r2SCAN+rVV10 predicts that GeSSc2Te3 in No. 160 (ε_biax = -1% in the (0001) plane) has a strain component in the direction normal to (0001) of 0.554 %.
r²SCAN predicts that Mg2Cd4S3Se3 in P3m1 (-1% biaxial strain in the (0001) plane) has a strain component in the direction normal to (0001) of 0.907 %.
HSE06+D3 predicts that As2Se3 in No. 164 (ε_biax = +0.8% in the (0001) plane) has a strain component in the direction normal to (0001) of -0.524 %.
HSE gives O6PbRuTe in No. 149 (ε_biax = -2% in the (0001) plane) a strain component in the direction normal to (0001) of 2.153 %.
r²SCAN gives ScTe in No. 194 (ε_biax = +0.8% in the (0001) plane) a strain component in the direction normal to (0001) of -0.841 %.
r2SCAN+D3(BJ) predicts that laitakarite (Bi4Se3) (ε_biax = +1% in the (0001) plane) has a strain component in the direction normal to (0001) of -1.367 %.
r2SCAN+D3(BJ) predicts that Ga6In2SSe7 in No. 156 (ε_biax = +0.5% in the (0001) plane) has a strain component in the direction normal to (0001) of -0.296 %.
HSE gives Al4SiC4 in P63mc (-0.75% biaxial strain in the (0001) plane) a strain component in the direction normal to (0001) of 0.208 %.
r2SCAN+D3(BJ) predicts that Al3Ga5Se7Te in No. 156 (ε_biax = -2.25% in the (0001) plane) has a strain component in the direction normal to (0001) of 1.207 %.
r2SCAN+D3(BJ) predicts that ZrS2 in R-3m (-0.5% biaxial strain in the (0001) plane) has a strain component in the direction normal to (0001) of 0.240 %.
r²SCAN predicts that Be6OS5 in No. 157 (ε_biax = -0.8% in the (0001) plane) has a strain component in the direction normal to (0001) of 0.260 %.
r²SCAN gives AgAlS2 in No. 156 (ε_biax = -3% in the (0001) plane) a strain component in the direction normal to (0001) of 1.568 %.
HSE06+D3 predicts that H6Li2O6Pt in No. 147 (ε_biax = -1.5% in the (0001) plane) has a strain component in the direction normal to (0001) of 0.822 %.
r2SCAN+D3(BJ) predicts that 4H-S2Sn (ε_biax = +3% in the (0001) plane) has a strain component in the direction normal to (0001) of -2.320 %.
r²SCAN predicts that B8 MgTe (ε_biax = +1% in the (0001) plane) has a strain component in the direction normal to (0001) of -0.516 %.
r²SCAN predicts that BaLaSi2Zn2 in No. 164 (ε_biax = -1% in the (0001) plane) has a strain component in the direction normal to (0001) of 0.600 %.
r²SCAN predicts that AlB2GaN4 in No. 160 (ε_biax = +2% in the (0001) plane) has a strain component in the direction normal to (0001) of -0.591 %.
r²SCAN predicts that dolomite-type C2MgO6Sr (ε_biax = +2% in the (0001) plane) has a strain component in the direction normal to (0001) of -2.281 %.
HSE predicts that ScIn3GaN5 in R3m (-2.25% biaxial strain in the (0001) plane) has a strain component in the direction normal to (0001) of 1.413 %.
r²SCAN predicts that GaAlNP in R3m (-1% biaxial strain in the (0001) plane) has a strain component in the direction normal to (0001) of 0.430 %.
r²SCAN gives CuLuSi in No. 186 (ε_biax = +1% in the (0001) plane) a strain component in the direction normal to (0001) of -1.492 %.
r²SCAN predicts that Al5P4Sb in No. 160 (ε_biax = +1% in the (0001) plane) has a strain component in the direction normal to (0001) of -0.479 %.
HSE predicts that NaInSnF6 in P312 (+0.5% biaxial strain in the (0001) plane) has a strain component in the direction normal to (0001) of -0.604 %.
GGA-PBEsol predicts that BaNiO3 in No. 186 (ε_biax = +2% in the (0001) plane) has a strain component in the direction normal to (0001) of -0.349 %.